{"formula": "InGaSeTe", "sg": "R3m", "case": "I substituting for Te, 1 in 7", "xc": "r2SCAN+D3(BJ)-ATM+SOC", "remark": "doubtful: it includes the strain energy of another functional's geometry", "ΔE_sub [eV]": 1.07}
{"formula": "HfGeO4", "sg": "I41/a", "case": "Sc substituting for Hf, 1 in 4", "xc": "PET-OMat-S (machine-learned potential)", "ΔE_sub [eV]": 2.76}
{"formula": "AlB2GaW2", "sg": "#5", "case": "Zn substitutional on Al, 1 of 5 replaced", "xc": "MACE-MPA-0 (machine-learned potential)", "ΔE_sub [eV]": 0.39}
{"formula": "wurtzite GeSi", "sg": "#186", "case": "Sb substitutional on Ge, 1 of 18 replaced", "xc": "DFT (PBEsol)", "ΔE_sub [eV]": 0.96}
{"formula": "chalcopyrite ZnSiAs2", "sg": "I-42d", "case": "Bi substituting for Si, 1 in 8", "xc": "DFT (r2SCAN)", "ΔE_sub [eV]": 1.74}
{"formula": "Cu4LiY", "sg": "#216", "case": "Cd substitutional on Cu, 1 of 16 replaced", "xc": "vdW-DF", "remark": "doubtful: it includes the strain energy of another functional's geometry", "ΔE_sub [eV]": 0.35}
{"formula": "WMoS4", "sg": "P-3m1", "case": "Bi substituting for Mo, 1 in 8", "xc": "PET-OMat-S+D3(BJ) (machine-learned potential)", "ΔE_sub [eV]": 6.30}
{"formula": "Hf2Se4Te2Zr", "sg": "#156", "case": "I substitutional on Se (site 4 of 4), 1 of 16 replaced", "xc": "PET-MAD-S 1.6 (machine-learned potential)", "remark": "doubtful: it includes the strain energy of another functional's geometry", "ΔE_sub [eV]": 0.54}
{"formula": "La2PbS4", "sg": "#122", "case": "Au substitutional on Pb, 1 of 4 replaced", "xc": "PET-OMAD-S+D3(BJ) (machine-learned potential)", "ΔE_sub [eV]": 1.91}
{"formula": "AlGa3O6", "sg": "#146", "case": "Ge substitutional on Al, 1 of 4 replaced", "xc": "PET-OMat-S (machine-learned potential)", "ΔE_sub [eV]": 4.67}
{"formula": "Al2Zn", "sg": "#164", "case": "Ga substitutional on Zn, biaxially strained by -3% in the (0001) plane ({111} in cubic notation), substituted fraction 1/9", "xc": "PET-OMat-S (machine-learned potential)", "ΔE_sub [eV]": 0.17}
{"formula": "WTe2", "case": "Se substituting for Te in a sheet, 1 in 24", "xc": "DFT (PBEsol)", "remark": "doubtful", "ΔE_sub [eV]": -0.70}